Simulation summary

| compound | symmetry | system | experimental value | theory | result |
|---|---|---|---|---|---|
| Fe₂Si(001) surface | I4/mmm | 4.4 Å film | - | LDA | D(E) averaged from about 0.2 eV below to about 0.2 eV above E_F 1.156 states/eV per atom; spin polarisation in the vicinity of the Fermi level -50.79 %; largest local spin magnetic moment μ_spin 2.037 Bohr magnetons |
| TaV₄ | - | (110) thin film, about 8 Å thick ({321} on the underlying cubic axes), with Nb for the outermost V | - | PBEsol | D(E) averaged from about 0.2 eV below to about 0.2 eV above E_F 1.345 states/eV per atom |
| TiNbSi₄ | F222 | neutral vacancy on the Si sublattice (10-fold site), 36-atom cell, from the pure elements | - | PET-OMat-S (machine-learned potential) | ΔE_f 2.12 eV |
| InGaAlAs₃ | - | (010) thin film, about 10 Å thick ({100} on the underlying tetragonal axes), with Sb for the outermost As | - | HSE06@PBE | calculated minimum direct energy gap 1.048 eV |
| rhombohedral GeTe(112̄0) surface | - | 10.4 Å film | GeTe (R3m): electron affinity = 4.2 eV (2e+20 carriers per cm³, from Al-Al2O3-GeTe junction, tunnelling) | HSE06@PBE | electron affinity χ 3.98 eV |
| γ-InSe | R3m | neutral Se vacancy (site 1 of 2), 28-atom cell, Se-rich | - | PBE+D3(BJ) | ΔE_f 2.23 eV |
| hexagonal TaSi₂(0001) surface | - | 8.7 Å film | - | LDA | D(E) averaged from about 0.2 eV below to about 0.2 eV above E_F 0.740 states/eV per atom |
| Ti | - | (0001) thin film, about 14 Å thick, with Co for the outermost Ti | - | PBE | D(E) averaged from about 0.2 eV below to about 0.2 eV above E_F 1.244 states/eV per atom; spin polarisation in the vicinity of the Fermi level 12.60 %; largest local spin magnetic moment μ_spin 1.080 Bohr magnetons |